Simulation summary

We ran transition-state theory on rev-vdW-DF2//r2SCAN+rVV10 on the reaction MoCl5 → MoCl4* + Cl* at a full inhibitor layer of ethanol (bound by EtOH → C2H5O* + ½ H2; 5.7 per nm²), less one molecule per cell, on clean Ru(0001) (1.57 nm² cell, gas at 10 Pa) (remark: not checked against measurements; an unconfirmed saddle; the inhibitors move aside, over an unknown barrier; with estimated vibrations) and found that its k_B T² d ln k/dT for the reaction from the adsorbed state at 400 °C is 0.62 eV, its log10 of the surface reaction rate constant relative to the adsorbed state, k in s⁻¹, T = 400 °C is 8.6, its log10 k_r (reverse reaction, k_r in s⁻¹) at 400 °C is 12.4 and its log10 of the site-normalized forward reaction rate in s⁻¹ at 400 °C, treating the reaction as irreversible is 4.1.
When the reaction aniline → NHPh* + H* (by N-H scission, opening one of the surface's Si-N bonds) on amorphous Si3N4 film surface with NH2 and NH site densities of 4.3 and 4.3 nm⁻², respectively (1.16 nm² cell, gas at 10 Pa) is calculated with transition-state theory on rev-vdW-DF2//r2SCAN+rVV10 (remark: this method missed its lab check on sticking probabilities; its edge-sharing tetrahedra may be unusually reactive; one patch of a glass that a learned potential made; the adsorbed and transition states count from slightly different forms of the surface; the slab has a lower form), the k_B T² d ln k/dT for the reaction from the adsorbed state at 250 °C is 1.42 eV, the log10 of the surface reaction rate constant relative to the adsorbed state, k in s⁻¹, T = 250 °C is -1.8 and the log10 of the site-normalized forward reaction rate in s⁻¹ at 250 °C, treating the reaction as irreversible is -7.7.
When the reaction O-H* + MoO2Cl2 → O-MoO2Cl* + HCl at a full inhibitor layer of iodoethane (bound by EtI + H* → C2H5* + HI; 4.5 per nm²), less one molecule per cell, on OH-terminated amorphous Al2O3 (7.2 OH nm⁻²) (1.11 nm² cell, gas at 10 Pa) is calculated with transition-state theory on rev-vdW-DF2//r2SCAN+rVV10 (remark: not checked against measurements; one patch of a glass that a learned potential made; the slab has a lower form; with estimated vibrations), the k_B T² d ln k/dT for the reaction from the adsorbed state at 400 °C is 0.62 eV, the log10 of the surface reaction rate constant relative to the adsorbed state, k in s⁻¹, T = 400 °C is 8.4, the log10 k_r (reverse reaction, k_r in s⁻¹) at 400 °C is 9.8 and the lg of the reactive collision probability at the surface at 400 °C is -3.3.
When the reaction Hf(MeCp)2Me(OMe) → Hf(MeCp)2(OMe)* + Me* (opening one of the surface's Si-O bonds; Hf(MeCp)2Me(OMe) = methoxo(methyl)bis(methylcyclopentadienyl)hafnium) on Si-CH3-terminated amorphous SiO2 (4.1 groups per nm²) (1.45 nm² cell, gas at 10 Pa) is calculated with transition-state theory on optB88-vdW//r2SCAN+rVV10 (remark: r2SCAN+rVV10 missed its lab check on sticking probabilities; a lower path may exist; may include the release of crowding strain; one patch of a glass that a learned potential made; the slab may have a lower form), the k_B T² d ln k/dT for the reaction from the adsorbed state at 250 °C is 2.08 eV, the log10 of the surface reaction rate constant relative to the adsorbed state, k in s⁻¹, T = 250 °C is -9.5, the log10 k_r (reverse reaction, k_r in s⁻¹) at 250 °C is -11.5 and the lg of the reactive collision probability at the surface at 250 °C is -19.6.
We ran transition-state theory on rev-vdW-DF2//r2SCAN+rVV10 on the reaction [C4H10O3P]* + HfCl4 → Cl* + [C4H10O3P]HfCl3* at a full inhibitor layer of butylphosphonic acid (bound by BuPO3H2 → PC4H10O3* + ½ H2; 5.4 per nm²) on clean Cu(111) (1.48 nm² cell, gas at 10 Pa) (remark: not checked against measurements; a higher saddle may lie on the way; an inhibitor lifts off the surface, over an unknown barrier; from a constrained structure, not a true saddle; includes a rearrangement of the surface; the top may be a constrained point on the way into the layer; with estimated vibrations) and found that its k_B T² d ln k/dT for the reaction from the adsorbed state at 250 °C is 0.94 eV, its log10 of the surface reaction rate constant relative to the adsorbed state, k in s⁻¹, T = 250 °C is 3.6, its log10 k_r (reverse reaction, k_r in s⁻¹) at 250 °C is 7.8 and its log10 of the site-normalized forward reaction rate in s⁻¹ at 250 °C, treating the reaction as irreversible is -7.2.
When the reaction Hf(NMe2)4 → C8H23HfN4* + H* (by C-H scission; Hf(NMe2)4 = tetrakis(dimethylamido)hafnium) at a full inhibitor layer of butylamine (bound by BuNH2 → C4H10N* + ½ H2; 6.1 per nm²) on bare W(110) (1.48 nm² cell, gas at 10 Pa) is calculated with transition-state theory on r2SCAN+rVV10 (remark: not checked against measurements; from a constrained structure, not a true saddle; the inhibitors move aside, over an unknown barrier; with estimated vibrations), the k_B T² d ln k/dT for the reaction from the adsorbed state at 250 °C is 6.64 eV, the log10 of the forward prefactor in s⁻¹ at 250 °C, with the adsorbed state as the initial state is 8.5, the log10 of the surface reaction rate constant relative to the adsorbed state, k in s⁻¹, T = 250 °C is -55.4 and the lg of the reactive collision probability at the surface at 250 °C is -69.8.
When the reaction [C3H7O]* + HfCp(NMe2)3 → NMe2* + [C3H7O]Hf(C5H5)(NMe2)2 (HfCp(NMe2)3 = (cyclopentadienyl)tris(dimethylamido)hafnium) at a full inhibitor layer of isopropanol (bound by iPrOH + OH* → C3H7O* + H2O; 5.0 per nm²) on OH-terminated amorphous HfO2 (6.7 OH nm⁻²) (1.19 nm² cell, gas at 10 Pa) is calculated with transition-state theory on r2SCAN+rVV10 (remark: not checked against measurements; from a constrained structure, not a true saddle; one patch of a glass that a learned potential made; with estimated vibrations), the k_B T² d ln k/dT for the reaction from the adsorbed state at 250 °C is 4.89 eV, the log10 of the forward prefactor in s⁻¹ at 250 °C, with the adsorbed state as the initial state is 8.1, the log10 of the surface reaction rate constant relative to the adsorbed state, k in s⁻¹, T = 250 °C is -39.0 and the lg of the reactive collision probability at the surface at 250 °C is -51.8.
When the reaction [C4H10O3Si]H* + MoO2Cl2 → [C4H10O3Si]MoOCl2(OH)* at a full inhibitor layer of butyltrihydroxysilane (bound by Si(nBu)(OH)3 → SiC4H11O3* + ½ H2; 5.6 per nm²) on bare TiN(100) surface (1.78 nm² cell, gas at 10 Pa) is calculated with transition-state theory on optB88-vdW//r2SCAN+rVV10 (remark: not checked against measurements; a higher saddle may lie on the way; with estimated vibrations), the k_B T² d ln k/dT for the reaction from the adsorbed state at 400 °C is 2.49 eV, the log10 of the surface reaction rate constant relative to the adsorbed state, k in s⁻¹, T = 400 °C is -8.1, the log10 k_r (reverse reaction, k_r in s⁻¹) at 400 °C is 12.5 and the log10 of the site-normalized forward reaction rate in s⁻¹ at 400 °C, treating the reaction as irreversible is -18.0.